With rVV10, we obtain for Mo4Se2TeS5 (space group Cm) a lowest zone-centre optic mode frequency (negative when imaginary) of 98.17 cm⁻¹. With PBEsol+D3(BJ), we obtain for Ca2PbI6 (calcium lead iodide) (space group P-31m) a lowest zone-centre optic mode frequency (negative when imaginary) of 19.23 cm⁻¹. Calculations on the Ti-Ag compound Ti5Ag3 (space group P4/mmm) with GGA-PBEsol yield a lowest zone-centre optic mode frequency (negative when imaginary) of 62.69 cm⁻¹. Calculations on delafossite CuInO2 (space group R-3m) with SevenNet-l3i5+D3(BJ) (machine-learned potential) yield a lowest zone-centre optic mode frequency (negative when imaginary) of 120.3 cm⁻¹.